Compound, Case, Functional, Remark, Energy change on moving La from the middle of the film to the given site (negative if favorable) [eV per La]
vacuum-separated HfO₂ (100) slab containing 6 cation planes and constructed from the non-centrosymmetric orthorhombic structure (space group Pca2_1), "polar axis c, 1×2 cell, bare, doped with 1 La for Hf and 1 F for O per 51 Å² cell, dopants in the outermost cation layer", r²SCAN+rVV10, this method missed its lab check; the doped film is only metastable, -2.627